First-principles data

Within rev-vdW-DF2, IrH(PF₃)₄* on NH-precovered Ir(111), 5.6 NH nm⁻² (in-plane cell area 1.61 nm²) (remark: the layer has a lower arrangement that the search missed; the search may have missed a lower arrangement of the layer) is found to have a maximum Ir-P bond length within the adsorbate of 2.26 angstrom, a maximum F-P bond length within the adsorbate of 1.58 angstrom and an intra-adsorbate Ir–H bond length of 1.65 angstrom.